Simulation summary

At the PBEsol on HSE06 geometries level, a defect pair of an As-on-Ge substitution and an As-on-Ge substitution in rutile GeO$_2$ (charge +1, spin 1/2, about C2v symmetry, nucleus: Ge with 6 O at 1.86 to 1.91 Å, 3.44 Å from the atom with the most spin, mean of 2 alike) (remark: this charge is never the stable one; the isotropic part lacks core polarization) shows an isotropic hyperfine coupling A$_{iso}$ of the ⁷³Ge nucleus of -23.9 MHz and a ⁷³Ge dipolar hyperfine constant T (A∥ = a$_{iso}$ + 2T) of -0.24 MHz. At the PBEsol on HSE06 geometries level, a substitutional Cu impurity in Ge (at the measured lattice, charge -2, spin 1/2, about Cs symmetry, nucleus: Ge with 4 Ge at 2.45 to 2.46 Å, 2.46 Å from the atom with the most spin, mean of 2 alike) (remark: probably depends on the cell's size; sensitive to the k-mesh; the isotropic part lacks core polarization) shows an isotropic hyperfine coupling A$_{iso}$ of the ⁷³Ge nucleus of -5.75 MHz and a ⁷³Ge dipolar hyperfine constant T (A∥ = a$_{iso}$ + 2T) of -1.30 MHz. According to PBEsol on HSE06 geometries, a Mn interstitial defect in zinc-blende SiGe (an ordered alloy, charge +1, spin 2, about C3v symmetry, nucleus: Ge with 4 Si at 2.40 Å, 4.8 Å from the atom with the most spin) (remark: the isotropic part lacks core polarization) has an isotropic hyperfine coupling A$_{iso}$ of the ⁷³Ge nucleus of 2.11 MHz and a ⁷³Ge dipolar hyperfine constant T (A∥ = a$_{iso}$ + 2T) of -0.06 MHz.